Co4PdCu (space group P-6) was studied in GGA-PBEsol, where its volume equals 11 Å³ per atom.
HfNb2MoAs4 (space group Pmm2) was studied in r²SCAN, where its volume equals 18 Å³ per atom.
Within HSE, Cs3InF6 (space group Fm-3m) is found to have a volume of 24 Å³ per atom.
Within r²SCAN, Fe5CoPd2Ni2 (space group P4/mmm) (ε_biax = +1% in the (001) plane) is found to have a volume of 12 Å³ per atom.
Pd3Sn7 (space group Im-3m) was studied in SevenNet-l3i5 (machine-learned potential), where its volume equals 23 Å³ per atom.
Within GGA-PBEsol, LiCd2GaSe3S (space group Cc) is found to have a volume of 25 Å³ per atom.
Within optPBE-vdW, PtNb2Se6 (space group C2/m) (at p = 2 GPa) is found to have a volume of 22 Å³ per atom.
Within r²SCAN, AgBC4PN3 (space group R3m) (-2.4% strain applied along the [11-20] axis) is found to have a volume of 20 Å³ per atom.